DFT results

Calculations on delta-Pd2Al3 in P-3m1, No. 164 with TM yield a D(E) averaged from about 0.2 eV below to about 0.2 eV above E_F of 0.239 states/eV per atom. With optPBE-vdW, we obtain for AgCuGa2S2Te2 in C2, No. 5 a formation energy of -0.40 eV/atom. With r²SCAN, we obtain for Ba2Cu2Cd2S5 in C2/m (-2% uniaxial strain along [001]) a maximum distance from Cu to its first-shell neighbors of 2.286 Å and an average transverse strain of 0.456 %. Calculations on NbGa3 in I4/mmm (-0.8% uniaxial strain along [001]) with HSEsol yield a theoretical VBM–CBM gap of 0.00 eV. Calculations on SrZnAsF in P4/nmm (on the lattice of BaZnAsF) with LDA yield a theoretical VBM–CBM gap of 0.54 eV. With PBEsol, we obtain for L12 Ni3Co in Pm-3m (+0.8% biaxial strain in the (001) plane) a theoretical VBM–CBM gap of 0.00 eV. With PBEsol, we obtain for Ba2ZrTaO6 in Fm-3m, No. 225 a bulk modulus of 177 GPa. With r2SCAN+D4, we obtain for CuBSSe in I2_12_12_1, No. 24 a formation energy of -0.35 eV/atom.